r²SCAN+rVV10 gives the reaction Si2H6(g) → Si2H5* + H* (dissociative adsorption) at the two atoms of one dimer (bare Ge and bare Ge) on adsorbate-free Si(001)-(2×1) surface whose three outermost layers are germanium (periodic surface cell, 2.36 nm²) a Si–Ge distance for the bond formed in the reaction, in the product of 2.38 Å and a H–Ge distance for the bond formed in the reaction, in the product of 1.54 Å.